Computed values

epsilon-titanium monoxide, titanium-site palladium (6-fold site), substituted fraction x = 1/18 by DFT (PBEsol) → density of states within about 0.4 eV of the Fermi level 0.289 states/eV per atom
α-PbBiVO5, neutral vanadium vacancy, simulation box of 32 atoms by DFT (r2SCAN) → net spin moment of the cell 1 μB, largest spin moment on one atom 0.348 μB
Nb2Te (No. 129), freestanding sheet, 2 layers thick by rVV10 → theoretical band gap 0.00 eV
Ca2RuH6 (No. 225) by DFT (r2SCAN) → formation energy -0.71 eV per atom
IrPdZnSn (No. 119), neutral tin vacancy, simulation box of 32 atoms by DFT (r2SCAN) → density of states within about 0.4 eV of the Fermi level 0.290 states/eV per atom
ordered Sn0.5Ge0.25Si0.25 (No. 6), tin-site aluminum (site 4 of 6), substituted fraction x = 1/12 by vdW-DF3-opt1 → density of states within about 0.4 eV of the Fermi level 0.149 states/eV per atom
Mg4CdZnO6 (No. 12), neutral magnesium vacancy (site 1 of 2), simulation box of 24 atoms by PBEsol+SOC → net spin moment of the cell 1.999 μB, largest spin moment on one atom 0.327 μB, largest orbital moment on one atom, in size 0.015 μB
InGaAl4P6 (No. 1) by DFT-LDA → hole mass (harmonic mean over directions) 0.291 m_e
Ti2ZnSn (No. 139), titanium-site tantalum, substituted fraction x = 1/18 by PET-OMat-S (machine-learned potential) → substitution energy 0.71 eV
ordered HgS0.5Se0.5 (No. 122) by MACE-MPA-0 (machine-learned potential) → shear modulus (Hill average) 13.35 GPa, Young's modulus (Hill average) 36.32 GPa, elastic constant C11 52.40 GPa, elastic constant C12 39.07 GPa, elastic constant C13 38.98 GPa, elastic constant C33 52.09 GPa
Y2PdAu3Al4 (No. 115), palladium-site platinum, substituted fraction x = 1/4 by SOGGA11 (remark: doubtful: it includes the strain energy of another functional's geometry) → substitution energy -0.45 eV
SrMg2Rh2 (No. 127), neutral strontium vacancy, 30-atom host supercell, chemical potentials taken from the elemental phases by SevenNet-l3i5 (machine-learned potential) → formation energy 0.33 eV